Calculated properties

| compound | theory | remark | Al-Cl separation at the saddle point for the dissociating bond [angstrom] | transition-state imaginary-mode wavenumber with immobile slab atoms, sign dropped [cm^-1] | total net Bader charge of the adsorbed species in the TS geometry [e] | ΔZPE‡ (forward) [eV] |
|---|---|---|---|---|---|---|
| the reaction AlH(CH3)Cl* → AlH(CH3)* + Cl* on Al-terminated Ni2Al3(10-11) | rev-vdW-DF2 | an earlier saddle may be higher | 3.18 | 42 | -1.24 | 0.00 |
| elementary step AlBr2Cl* → AlBr2* + Cl* on D0₂₃-type ZrAl3(110) with Al termination | rev-vdW-DF2 | - | 3.00 | 75 | -1.44 | -0.01 |